{"formula": "Ti6CoAu", "sg": "I4/mmm", "xc": "r²SCAN+rVV10", "enthalpy of formation [eV per atom]": -0.14}